Formula  Space group  System  Functional  ⟨d(Al–O)⟩ over 3 O neighbors of the defect Al [Å]
HfSiO$_4$  I4$_1$/amd, tetragonal  aluminum-vacancy pair (Al$_{\mathrm{Si}}$–v$_{\mathrm{O}}$), Cs geometry, charge q = +1  HSE06 at r²SCAN's lattice  1.709